Calculated properties

## Al2AgLiSe4 (I-42m), +5.4% shear strain between [110] and [001]
r2SCAN meta-GGA results
ΔE vs. the undeformed cell: 4.342 meV per atom
τ: 1.090 GPa

## Al3GaP3Sb (Cm), -3% uniaxial strain along [010]
DFT-LDA results
ΔE vs. the undeformed cell: 7.770 meV per atom
stress along the uniaxial loading direction (positive for tension): -3.849 GPa

## BaSiF6 (R-3m), +1% uniaxial strain along [0001]
PET-MAD-S 1.6 (machine-learned potential) results
ΔE vs. the undeformed cell: 0.455 meV per atom
stress along the uniaxial loading direction (positive for tension): 1.139 GPa

## HgCu2GeS2Te2 (Fmm2), +1.6% biaxial strain in the (010) plane, other dimensions held
HSE06 hybrid DFT results
ΔE vs. the undeformed cell: 4.566 meV per atom
average in-plane normal stress (+ tensile, − compressive): 1.792 GPa

## eta-Sn4Au (Ccce), -1.6% biaxial strain in the (010) plane
DFT (PBEsol) results
remark: doubtful
ΔE vs. the undeformed cell: 2.840 meV per atom

## HgGa4P4Se (R3m), -0.75% biaxial strain in the (0001) plane
PET-MAD-S 1.6 (machine-learned potential) results
ΔE vs. the undeformed cell: 1.214 meV per atom
average in-plane normal stress (+ tensile, − compressive): -1.199 GPa

## Hf2GeN4 (I-42d), -1.2% uniaxial strain along [001]
r2SCAN+D3(BJ)-ATM+SOC results
ΔE vs. the undeformed cell: 1.508 meV per atom
stress along the uniaxial loading direction (positive for tension): -3.228 GPa

## Cs5H3F2 (C2/m), +1.2% biaxial strain in the (001) plane
DFT (PBEsol) results
ΔE vs. the undeformed cell: 0.753 meV per atom
average in-plane normal stress (+ tensile, − compressive): 0.346 GPa

## In5NP2As2 (R3m), -1.6% biaxial strain in the (0001) plane
HSE06 hybrid DFT results
ΔE vs. the undeformed cell: 5.568 meV per atom
average in-plane normal stress (+ tensile, − compressive): -2.225 GPa

## Zn4MgSe2Te3 (I-4m2), -1.2% uniaxial strain along [001]
r2SCAN meta-GGA results
ΔE vs. the undeformed cell: 0.478 meV per atom
stress along the uniaxial loading direction (positive for tension): -0.467 GPa

## Sn2Ag (Fm-3m), +1.6% biaxial strain in the (111) plane, other dimensions held
vdW-DF results
ΔE vs. the undeformed cell: 4.188 meV per atom
average in-plane normal stress (+ tensile, − compressive): 1.279 GPa

## kesterite SnZnAg2Te4, +0.75% biaxial strain in the (001) plane
r2SCAN+SOC results
ΔE vs. the undeformed cell: 0.478 meV per atom
average in-plane normal stress (+ tensile, − compressive): 0.314 GPa

## wurtzite BeTe (P63mc), +1.5% biaxial strain in the (11-20) plane
vdW-DF3-opt1 results
ΔE vs. the undeformed cell: 3.901 meV per atom
average in-plane normal stress (+ tensile, − compressive): 1.990 GPa

## monoclinic MoZnO4, -3% biaxial strain in the (100) plane
PET-OMat-S (machine-learned potential) results
ΔE vs. the undeformed cell: 14.62 meV per atom
average in-plane normal stress (+ tensile, − compressive): -7.098 GPa

## monoclinic Cu2SiS3 (Cc), +3% biaxial strain in the (001) plane, other dimensions held
CHGNet 0.3.0 (machine-learned potential) results
ΔE vs. the undeformed cell: 12.46 meV per atom
average in-plane normal stress (+ tensile, − compressive): 3.323 GPa

## NiBaO3 (P63mc), +2% biaxial strain in the (0001) plane
DFT (PBEsol) results
ΔE vs. the undeformed cell: 6.510 meV per atom
average in-plane normal stress (+ tensile, − compressive): 3.822 GPa

## Zr3S3SeTe2 (Cm), +3% biaxial strain in the (001) plane, other dimensions held
rVV10 results
ΔE vs. the undeformed cell: 19.80 meV per atom
average in-plane normal stress (+ tensile, − compressive): 3.723 GPa

## Ag2VPO6 (C2/m), -1% biaxial strain in the (010) plane
MACE-MPA-0 (machine-learned potential) results
ΔE vs. the undeformed cell: 0.759 meV per atom
average in-plane normal stress (+ tensile, − compressive): -0.918 GPa

## Al3PAs2 (P3m1), +2% uniaxial strain along [1-100], other dimensions held
r2SCAN meta-GGA results
ΔE vs. the undeformed cell: 4.103 meV per atom
stress along the uniaxial loading direction (positive for tension): 2.956 GPa

## chalcopyrite ZnGeP2 (I-42d), -1.5% biaxial strain in the (001) plane, other dimensions held
SCAN results
ΔE vs. the undeformed cell: 5.913 meV per atom
average in-plane normal stress (+ tensile, − compressive): -3.147 GPa

## brookite TiO2 (Pbca), +6.75% shear strain between [100] and [001]
N12 results
ΔE vs. the undeformed cell: 15.30 meV per atom
τ: 6.851 GPa

## Mg3V2O8 (Cmce), +1% biaxial strain in the (001) plane, other dimensions held
r2SCAN meta-GGA results
ΔE vs. the undeformed cell: 1.894 meV per atom
average in-plane normal stress (+ tensile, − compressive): 2.698 GPa

## 1T-HfS2, +1.5% shear strain between [1-100] and [11-20]
PET-OMAD-S+D3(BJ) (machine-learned potential) results
ΔE vs. the undeformed cell: 0.801 meV per atom
τ: 0.856 GPa

## AlB2N3 (Cm), +2% biaxial strain in the (001) plane, other dimensions held
DFT-LDA results
ΔE vs. the undeformed cell: 11.88 meV per atom
average in-plane normal stress (+ tensile, − compressive): 10.78 GPa

## BiLi2Rb4Sb (Amm2), +1.5% uniaxial strain along [001]
DFT (PBEsol) results
ΔE vs. the undeformed cell: 0.453 meV per atom
stress along the uniaxial loading direction (positive for tension): 0.248 GPa

## SnC (P3m1), +1.6% biaxial strain in the (0001) plane
r2SCAN meta-GGA results
ΔE vs. the undeformed cell: 8.394 meV per atom
average in-plane normal stress (+ tensile, − compressive): 5.074 GPa

## BiHgLiF6 (P3), -0.5% uniaxial strain along [0001]
r2SCAN meta-GGA results
ΔE vs. the undeformed cell: 0.085 meV per atom
stress along the uniaxial loading direction (positive for tension): -0.429 GPa

## AuSn2 (R-3m), +2.25% shear strain between [11-20] and [0001]
HSE06 hybrid DFT results
remark: doubtful
ΔE vs. the undeformed cell: 0.682 meV per atom
τ: 0.392 GPa

## chalcopyrite MgSiAs2 (I-42d), -2% biaxial strain in the (110) plane
DFT (PBEsol) results
ΔE vs. the undeformed cell: 5.390 meV per atom
average in-plane normal stress (+ tensile, − compressive): -1.778 GPa

## InGaPAs (Pmm2), -1.2% uniaxial strain along [001]
DFT (PBEsol) results
ΔE vs. the undeformed cell: 0.788 meV per atom
stress along the uniaxial loading direction (positive for tension): -0.787 GPa

## VCsOBrCl3 (P1), +2% biaxial strain in the (100) plane, other dimensions held
DFT-LDA results
ΔE vs. the undeformed cell: 2.468 meV per atom
average in-plane normal stress (+ tensile, − compressive): 0.733 GPa

## Ge3Si (Pmma), -1.5% biaxial strain in the (010) plane
vdW-DF3-opt2 results
ΔE vs. the undeformed cell: 5.392 meV per atom
average in-plane normal stress (+ tensile, − compressive): -2.589 GPa